DFT results

## adsorbed AlF3 on Al-terminated Ni2Al3(10-11)
optB88-vdW//rev-vdW-DF2 results
remark: the same calculation in rev-vdW-DF2 missed its lab check
adsorption energy (negative if bound): -2.69 eV
formation energy (against Al(s), HF(g) and H2(g)): -6.75 eV

## amorphous Si2N2O surface with NH2, OH and NH densities of 1.7, 3.4 and 3.4 nm⁻², respectively, surface O atom (bonded to Si, and to W of the adsorbate; 1.1 Å below the adsorbate-free surface's top heavy atom) beside intact adsorbed WF6, adsorbed at a surface density of 0.85 × 10¹⁴ per cm²
HSE06 ΔSCF on r²SCAN+rVV10 geometries results
remark: its lab check passed, but had no case like this; one small patch, and a learned potential made the glass; the surface is metastable, as it has a lower form; a bond of the surface opens
core-level O 1s binding energy (from the vacuum level of the adsorbate-free surface, calibrated to one measured line): 536.65 eV
core-level O 1s binding-energy shift (relative to the substrate's own line): 0.33 eV

## zincblende SiGe [F-43m], complex formed by O in an interstitial position and a Ge monovacancy, chemically ordered alloy, total spin moment of 0 μ_B in the 0 charge state and 1 μ_B in the -1 charge state, with the -1 state in a metastable geometry
DD-r²SCAN results
remark: such values missed their lab check
emission width at 0 K (electron capture at charge 0): 0.10 eV
emission width at 0 K (hole capture at charge -1): 0.09 eV

## alpha-quartz silica [P3221], complex formed by Cu in an interstitial position and Ge at the Si position, charge 0, spin 1/2, about C1 symmetry, nucleus: Ge with 4 O at 1.76 to 2.09 Å and 1 Cu at 2.33 Å, part of the defect, 2.33 Å from the atom with the most spin
r²SCAN on HSE06 geometries results
remark: this charge is never the stable one; the isotropic part lacks core polarization
isotropic ⁷³Ge hyperfine coupling a: -403 MHz
axial ⁷³Ge hyperfine coupling b (A∥ = a + 2b): -9.31 MHz

## (110)-oriented CuCl surface, ligand transfer Cl* + Hdmae → dmae* + HCl (dmae = 2-dimethylaminoethoxide), which hands dmae to a top Cu atom (originally bonded to 3 Cl), 1.60 nm^2 surface supercell
HSE06-D3(BJ)//r²SCAN+rVV10 results
remark: r2SCAN+rVV10 missed its lab check on barriers; a bond has opened before the start, over an unknown barrier; a lower path may exist; other bonds change too; the saddle may be that of another motion; the whole slab distorted, so it may not be the real surface
activation barrier (from the adsorbed state): 2.10 eV

## amorphous InGaZnO4 quenched at 3 K/ps, Zn atom (bonded to 4 O; 3.55 Å from the defect) at an O vacancy (charge 0; the missing O was bonded to 2 In and 1 Ga; nearest metals In at 1.4 Å, In at 2.3 Å, Ga at 2.4 Å, In at 3.1 Å and Zn at 3.2 Å)
HSE06 on r²SCAN geometries results
remark: such values missed their lab check; a learned potential made the glass
quadrupole coupling C_Q of ⁶⁷Zn: 18.6 MHz

## bare tetragonal SrTiO3(001), SrO-ended, ordered monolayer of the thiol C10H5F17S (R-SH → RS* + H*, R = 1H,1H,2H,2H-perfluorodecyl, H* on a surface anion), 1.65 molecules per nm², 1 per cell
optB88-vdW on rev-vdW-DF2 geometries results
remark: this kind of calculation missed its lab check; such changes were mostly too negative
change in work function on coating (the step in the vacuum level, with no band bending): 0.95 eV

## adsorbed MoO2Cl2 on Mo(321) with preadsorbed CO at 7.2 per nm², cell cross-section 1.11 nm^2
optB88-vdW//rev-vdW-DF2 results
remark: the same calculation in rev-vdW-DF2 missed its lab check on clean surfaces; the layer rearranges into a higher form than its reference, and a lower one may exist; it may split as it lands
adsorption energy (negative if bound): -4.55 eV